crystal; symmetry; method; energy relative to the P-4m2 ordering [meV per atom]
Ti2Rh2Co2ZnAl; P4mm; MACE-MPA-0 (machine-learned potential); -28.26